Formula  Symmetry  System  Functional  Remark  Result
potassium scandium tin sulfide (K3Sc3SnS8)  R-3m, No. 166  T/K = 300  r²SCAN  -  a-axis κ_ph within one 100 nm crystallite 2.4 W/m·K; lattice contribution to the thermal conductivity along b within one grain of size 100 nm 2.4 W/m·K; lattice contribution to the thermal conductivity along c within one grain of size 100 nm 1.2 W/m·K
SrFeP2O7  P2_1/c, No. 14  -  r2SCAN+U  -  first-neighbor distance r(P–O) 1.51 Å; first-neighbor distance r(Fe–O) 1.99 Å; first-neighbor distance r(Sr–O) 2.54 Å
CuInSeS  Cc  electrons  HSE06 with spin–orbit coupling  -  absolute Seebeck coefficient S(T = 600 K) at doping level N = 1e+18 cm⁻³ -318 uV/K; absolute Seebeck coefficient S(T = 600 K) at doping level N = 1e+19 cm⁻³ -143 uV/K; absolute Seebeck coefficient S(T = 600 K) at doping level N = 1e+20 cm⁻³ -47 uV/K
BaAgAs  P63/mmc  electrons  r2SCAN with spin–orbit coupling  The undoped crystal's own electrons and holes change the coefficient by 10 μV/K or more up to 10¹⁸ per cm³ at 600 K and up to 10¹⁹ at 900 K, and the second set's often at heavier doping and lower temperature too. Those values, of which some even have their sign reversed, hang on the gap, and on giving electrons and holes the same relaxation time. r2SCAN usually makes a gap too narrow. HSE06 gives these bands a gap of 0.65 eV  absolute Seebeck coefficient S(T = 600 K) at doping level N = 1e+18 cm⁻³ -362 uV/K; absolute Seebeck coefficient S(T = 600 K) at doping level N = 1e+19 cm⁻³ -405 uV/K; absolute Seebeck coefficient S(T = 600 K) at doping level N = 1e+20 cm⁻³ -244 uV/K; absolute Seebeck coefficient S(T = 600 K) at doping level N = 1e+21 cm⁻³ -113 uV/K